| Formula | Space group | System | Functional | Remark | Result |
|---|---|---|---|---|---|
| TiBr2 on Al-terminated Al3Ti(110) | - | - | r2SCAN+rVV10//rev-vdW-DF2 | the same calculation in rev-vdW-DF2 missed its lab check | formation energy (against Ti(s), HBr(g) and H2(g)) -4.12 eV |
| a-InGaZnO4 cooled at a rate of 3 × 10¹² K/s | - | O atom (bonded to 2 Ga and 2 Zn; 3.62 Å from the defect) at interstitial H (charge +1; as a hydroxyl; nearest metals Zn at 2.4 Å, In at 2.7 Å, Zn at 2.9 Å, Ga at 3.0 Å and Zn at 3.0 Å) | LAK on r2SCAN geometries | such values missed their lab check; a learned potential made the glass; includes a lasting rearrangement of the glass | quadrupole coupling C_Q of ¹⁷O 4.56 MHz |
| methylated a-SiO2 slab modeling SiOCH, bearing 2.8 Si-CH3 groups and 1.4 OH groups per nm² | - | bis(ethylcyclopentadienyl)ruthenium adsorbed on a full inhibitor layer of butyltrihydroxysilane (bound by Si(nBu)(OH)3 → SiC4H11O3* + H*; 2.8 per nm²), 1.45 nm² cell | transition-state theory on optB88-vdW//r2SCAN+rVV10 | not checked against measurements; one patch of a glass that a learned potential made; the slab may have a lower form; with estimated vibrations | Arrhenius activation energy of molecular desorption (250 °C) 0.98 eV; log10 of the rate constant of molecular desorption in s⁻¹ (150 °C) 6.6; log10 of the rate constant of molecular desorption in s⁻¹ (250 °C) 8.8; log10 of the rate constant of molecular desorption in s⁻¹ (350 °C) 10.3 |
| first transition state in the aqueous oxidation of the Ga-As bond of Ga(OH)2(H2O)-AsH2 (a cluster model of GaAs) by H2O2 | - | 4 further explicit waters, etchant at 1 mol/L, multistep oxidation; at this point: As-O forms, O-O breaks and 2 H transfers | B3LYP-D4/C-PCM | - | Ga-As distance (bond to the leaving group) 2.430 Å; magnitude of the imaginary frequency 542 cm-1 |
| AlN(0001), with NH2 on three in four of the top Al atoms and NH3 on the rest, carrying the product of N-H* + MoCl5 → N-MoCl4* + HCl | - | reaction MoCl4* + H2 → MoHCl3* + HCl, 1.00 nm² cell, gas at 10 Pa | transition-state theory on r2SCAN+rVV10 | not checked against measurements; the polar slab has an unscreened field; the precursor's own reaction is doubtful | Arrhenius activation energy of the reaction from the adsorbed state (250 °C) 1.29 eV; log10 of the prefactor of the reaction from the adsorbed state in s⁻¹ (250 °C) 10.2; log10 of the rate constant of the reaction from the adsorbed state in s⁻¹ (250 °C) -2.3; log10 of the reverse rate constant in s⁻¹ (250 °C) 6.1; Arrhenius activation energy of desorption of the gaseous product (250 °C) 0.40 eV; log10 of the prefactor of desorption of the gaseous product in s⁻¹ (250 °C) 15.1 |
| gaseous ReCl4⁻ | - | quintet, anion of: rhenium tetrachloride | ωB97X-D3(BJ) | - | Re-Cl distance (center to ligand) 2.337 Å; smallest Cl-Re-Cl angle 90 degrees; largest Cl-Re-Cl angle 173 degrees |
| reaction [Zn(CH2N5)(H2O)5]⁺ + CH2N5⁻ ⇌ [Zn(CH2N5)2(H2O)4] + H2O in water | - | ligand, in any protonation state: 5-aminotetrazolate | ωB97M-V/SMD//B3LYP-D4 with no outer waters | this method missed its lab check; the method's mean absolute error on like measurements is 8.1 log units | log10 of the binding constant at 25 °C 4.6; standard Gibbs energy of reaction at 25 °C -26.2 kJ/mol |
| an adatom of Cl on free-standing monolayer 1T-HfSe2 | - | - | dielectric-dependent range-separated hybrid r2SCAN | - | most stable charge with Fermi level in mid gap -1 e; highest stable charge 1 e; lowest stable charge -1 e |
| polar orthorhombic (Pca21) ZrO2 with Fe on 18.8% of the cation sites and compensating vacancies on 4.69% of the O sites | - | stress-free, one quasi-random Zr26Fe6O61 cell, lowest unconstrained path found for polarization reversal in 32 formula units | HSE06 on r2SCAN+rVV10 geometries | the saddle is unconfirmed | calculated band gap (at the transition state) 3.4 eV |
| pristine platinum (111) substrate | - | Mo atom (in MoO2; bonded to 2 O, and to 4 Pt of the surface) of the adsorbed product of the step MoO2Cl* → MoO2* + Cl* (earlier: MoO2Cl2 dissociates at its bond to Cl), coverage 0.94 per nm² | PBEsol ΔSCF on r2SCAN+rVV10 geometries | not checked against measurements; the program warned about the relaxation's electronic state; the product may have lower forms; less sure for a transition metal in a compound | core-level Mo 3d5/2 binding-energy shift (relative to Mo bonded to 2 O and 2 Cl in gaseous MoO2Cl2, after adding the adsorbate-free surface's work function) -4.18 eV |
| amorphous Si3N4 with 4.3 NH2 and 4.3 NH per nm² | - | reaction HCOOH → O2CH* + H* (by O-H scission, opening one of the surface's Si-N bonds), 1.16 nm² cell | r2SCAN+rVV10 | not checked against measurements; its edge-sharing tetrahedra may be unusually reactive; one patch of a glass that a learned potential made; the slab has a lower form | reaction energy (from the separated reactants to the adsorbed products) -0.95 eV |
| rutile (TiO2) | - | hydrogen in an interstitial position adjacent to hydrogen in an interstitial position, charge 0, spin 1, about C1 symmetry, nucleus: Ti with 6 O at 1.99 to 2.04 Å, 5.46 Å from the atom with the most spin | HSE | hardly checked against measurements for such a metal; the orbital term is left out, and may be large | axial ⁴⁷Ti hyperfine coupling b (A∥ = a + 2b) 6.57 MHz |
| CCHCHCCCH2CC_ads on iridium (211) | - | - | rev-vdW-DF2 | - | shortest bond from adsorbate C to surface Ir 1.89 Å; longest C-C bond length within the adsorbate 1.54 Å |
| gaseous Rh(OH)2 | - | name: dihydroxorhodium | CCSD(T)//ωB97X-D3(BJ) | not checked against measurements | vertical ionization energy 9.39 eV; vertical electron affinity 1.96 eV; adiabatic electron affinity 2.12 eV; anion vertical detachment energy 2.31 eV |
| W | Im-3m, cubic | isolated [100] wire in vacuum, 1.7 nm in diameter,, 45 atoms per repeat | PBEsol on rescaled r2SCAN geometries | - | density of states at the Fermi level 0.799 states/(eV atom) |
| amorphous In-Ga oxide (In:Ga = 2:1) | - | In atom (bonded to 6 O at 2.10 to 2.47 Å), defect-free, quenched sample 1 | HSE06 on r2SCAN geometries | such values missed their lab check, which had only other elements; a learned potential made the glass | quadrupole coupling C_Q of ¹¹⁵In 216 MHz |
| Cl on the Ru site at the Σ3 (111)[1-10] symmetric tilt grain boundary of CsCl-type RuAl | - | 1.62 solute atoms per nm² | LAK + Landauer transport | the same calculation in r2SCAN missed its lab check on pure metals' clean boundaries; the functionals differ widely on the added resistance; may not be converged | specific resistance added to the clean boundary's 0.12 fΩ m²; specific resistance 1.65 fΩ m²; mean electron reflection probability 69.5 %; Landauer conductance per area 0.4222 ×10¹⁵ S/m² |
| gas-phase dissociative ionization e⁻ + WCl5(OMe2) → WCl4(OMe2)⁺ + Cl + 2 e⁻ | - | - | PBE0-D3(BJ)//ωB97X-D3(BJ) | not checked against measurements | thermochemical threshold energy at 0 K 10.16 eV |
| gaseous SnMe2I2 | - | name: diiododimethyltin | ωB97M-V//ωB97X-D3(BJ) | not checked against measurements | vertical ionization energy 9.17 eV; adiabatic ionization energy (the cation is rearranged) 8.69 eV; adiabatic electron affinity 1.56 eV |
| amorphous In-Ga-Zn oxide (In:Ga:Zn = 1:2:1) | - | In atom (bonded to 5 O at 2.06 to 2.44 Å), defect-free, quenched sample 1 | LAK on r2SCAN geometries | such values missed their lab check, which had only other elements; a learned potential made the glass | quadrupole coupling C_Q of ¹¹⁵In -300 MHz |
| amorphous SiO2 with one OH group to six Si (modelled as Si36O75H6) | - | reaction Si-OH + HCl → Si-Cl + H2O of one molecule with one Si-OH bond, at one 1.61 Å bond picked for a low transition state, with the attacked Si bonded to 4 O, and the leaving O to 1 H and 1 Si at an angle of 125° to the bond | PBE0-D3(BJ) on r2SCAN+rVV10 geometries | barely checked against measurements; the glass is a bond-switching model; probably about 0.2 eV too low, to judge by coupled cluster on molecules; the highest of 2 saddles | transition-state energy (relative to the free gas and the empty glass) 0.67 eV; activation barrier (from the molecule's lowest state beside the bond) 0.93 eV |
| α-Al2O3 | R-3c | Fe on Al's site, charge -2, spin 3/2, about C3 symmetry, nucleus: Al with 6 O at 1.89 to 1.93 Å, 2.77 Å from the atom with the most spin | HSE | - | quadrupole coupling eQVzz/h of ²⁷Al 1.39 MHz; field-gradient asymmetry η 0.00; net spin on the atom (in its Voronoi cell) 0.002 electrons; net p spin on the atom (in its PAW sphere) -0.001 electrons |
| substitutional Hf on the Ni site 0.7 Å below the Ni-terminated δ-Ni2Si(100) surface | - | axes b < a < c | RPBE on rescaled rev-vdW-DF2 geometries | the same calculation in rev-vdW-DF2 missed its lab check on pure metals; the clean slab may be magnetic | substitution energy (Hf taken from solid Hf, Ni returned to ferromagnetic solid Ni) 0.63 eV |
| m-ZrO2 | - | sulfur replacing oxygen, on the O site with 3 Zr neighbours at a mean 2.09 Å, net spin 1 μB at charge +1 and 0 μB at charge 0 | HISS | it has rearranged away from the named sites; one charge is never the lowest (negative U); such values missed their lab check | vertical emission energy if radiative (electron capture at charge +1) 2.49 eV; vertical photoionization energy (electron release from charge 0) 5.19 eV |